Calculations on B3AsS2 (R3m) with r²SCAN yield a calculated band gap of 0.98 eV.